crystal	symmetry	functional	remark	result
BiSnCu₂	P-6m2, No. 187	PET-OMat-S (machine-learned potential)	-	elastic stiffness c44 35.12 GPa; Poisson's ratio (Hill) 0.331; longitudinal sound velocity vl (polycrystalline) 3.463 km s⁻¹; isotropic aggregate VS 1.741 km s⁻¹; elastic-constant Debye temperature TD 212.1 K
AlIn3O6	R3	MACE-MPA-0 (machine-learned potential)	-	elastic stiffness c44 71.91 GPa; maximum phonon frequency at Γ (simulation cell) 606.7 1/cm; Poisson's ratio (Hill) 0.301; longitudinal sound velocity vl (polycrystalline) 6.383 km s⁻¹; isotropic aggregate VS 3.403 km s⁻¹; elastic-constant Debye temperature TD 495.8 K
Ga5AlN6	R3	GFN1-xTB (tight binding)	-	elastic stiffness c44 41.66 GPa; Poisson's ratio (Hill) 0.274; empirically predicted hardness HV 7.848 GPa
Cu₉Au₂Pt	P-3m1, No. 164	PET-MAD-S 1.6 (machine-learned potential)	-	elastic stiffness c44 51.50 GPa
ScIn3O6	R3	MACE-MPA-0 (machine-learned potential)	-	elastic stiffness c44 63.55 GPa; Poisson's ratio (Hill) 0.318; longitudinal sound velocity vl (polycrystalline) 6.239 km s⁻¹; isotropic aggregate VS 3.224 km s⁻¹; elastic-constant Debye temperature TD 457.9 K
Si7C3Ge4	R3m	PET-OMat-S (machine-learned potential)	-	elastic stiffness c44 52.35 GPa; Poisson's ratio (Hill) 0.235
LaSiGeTaO8	I-4m2	MACE-MPA-0 (machine-learned potential)	-	elastic stiffness c44 21.14 GPa; maximum phonon frequency at Γ (simulation cell) 840.9 1/cm; energy relative to the composition-weighted average of LaSi₂TaO₈ and LaGe₂TaO₈ in their I-4m2 forms 6.781 meV per atom; Poisson's ratio (Hill) 0.370
copper gallium disulfide	P3m1, No. 156	MACE-MPA-0 (machine-learned potential)	-	elastic stiffness c44 19.35 GPa
GaAl₆BAs₈	P3m1, No. 156	GFN1-xTB (tight binding)	-	elastic stiffness c44 22.61 GPa; maximum phonon frequency at Γ (simulation cell) 593.7 1/cm
HfTi₂CN₂	P3m1, No. 156	MACE-MPA-0 (machine-learned potential)	-	elastic stiffness c44 185.3 GPa; Poisson's ratio (Hill) 0.238
AlInSbAs	P3m1, No. 156	DFT-PBEsol	doubtful: the k-mesh, or the interpolation on it, may be too coarse	elastic stiffness c44 17.95 GPa; Poisson's ratio (Hill) 0.310; longitudinal sound velocity vl (polycrystalline) 4.121 km s⁻¹; isotropic aggregate VS 2.161 km s⁻¹; elastic-constant Debye temperature TD 235.3 K
Ga₃In₂P₅	R3m, No. 160	PET-OMAD-S+D3(BJ) (machine-learned potential)	-	elastic stiffness c44 31.51 GPa; Poisson's ratio (Hill) 0.295; empirically predicted hardness HV 5.513 GPa; longitudinal sound velocity vl (polycrystalline) 5.240 km s⁻¹; isotropic aggregate VS 2.827 km s⁻¹; elastic-constant Debye temperature TD 337.4 K
Hf₃As₂S₃	P-62m, No. 189	DFT-r2SCAN	doubtful: the cell is unstable against strain in DFT	elastic stiffness c44 2.69 GPa; Poisson's ratio (Hill) 0.389
Ga₃PAsSb	P3m1, No. 156	DFT-PBE	doubtful	elastic stiffness c44 32.93 GPa; Poisson's ratio (Hill) 0.271; empirically predicted hardness HV 4.684 GPa; longitudinal sound velocity vl (polycrystalline) 4.494 km s⁻¹; isotropic aggregate VS 2.520 km s⁻¹; elastic-constant Debye temperature TD 286.5 K
AlGaNP	P3m1, No. 156	DFT-PBEsol	doubtful	elastic stiffness c44 52.65 GPa; Poisson's ratio (Hill) 0.315; empirically predicted hardness HV 7.562 GPa; longitudinal sound velocity vl (polycrystalline) 6.880 km s⁻¹; isotropic aggregate VS 3.577 km s⁻¹; elastic-constant Debye temperature TD 483.0 K
Hf₂SSe₂Te	P3m1, No. 156	rev-vdW-DF2	-	elastic stiffness c44 11.07 GPa; Poisson's ratio (Hill) 0.223
Zr4AuP	P4/mcc	PET-OMAD-S (machine-learned potential)	-	elastic stiffness c44 57.41 GPa
SiGe₅N₈	I-4, No. 82	MACE-MPA-0 (machine-learned potential)	-	elastic stiffness c44 129.9 GPa; Poisson's ratio (Hill) 0.282; empirically predicted hardness HV 14.40 GPa
SnCdSb₂	R3m, No. 160	PET-OMat-S (machine-learned potential)	-	elastic stiffness c44 9.56 GPa; Poisson's ratio (Hill) 0.368; longitudinal sound velocity vl (polycrystalline) 2.982 km s⁻¹; isotropic aggregate VS 1.362 km s⁻¹; elastic-constant Debye temperature TD 137.8 K
GaAlAsSb	P3m1	DFT-PBE	doubtful	elastic stiffness c44 26.13 GPa; Poisson's ratio (Hill) 0.283; empirically predicted hardness HV 4.089 GPa
CdSrSbF	P4/nmm, No. 129	PET-MAD-S 1.6 (machine-learned potential)	-	elastic stiffness c44 25.41 GPa
HgCd₄S₅	I-4m2, No. 119	Stillinger-Weber (force field)	-	elastic stiffness c44 42.44 GPa; Poisson's ratio (Hill) 0.249; longitudinal sound velocity vl (polycrystalline) 4.566 km s⁻¹; isotropic aggregate VS 2.640 km s⁻¹; elastic-constant Debye temperature TD 298.9 K
ZnCdCaSb₂	P3m1, No. 156	PET-MAD-S 1.6 (machine-learned potential)	-	elastic stiffness c44 15.00 GPa
AgAl6	R-3	PET-MAD-S 1.6 (machine-learned potential)	-	elastic stiffness c44 40.01 GPa